Calculated properties

K1 Na1 Nb1 O6 Sb1 [F-43m, no. 216] (+1.5% biaxial strain in the (110) plane) was studied in mBJ (remark: doubtful), where its electron effective mass m* equals 0.34 m_0. Al4 Cu3 Pt1 [P4/mmm, no. 123] (-1.5% biaxial strain in the (001) plane) was studied in PBE, where its density of states within about 0.2 eV of the Fermi energy equals 0.250 states/eV per atom.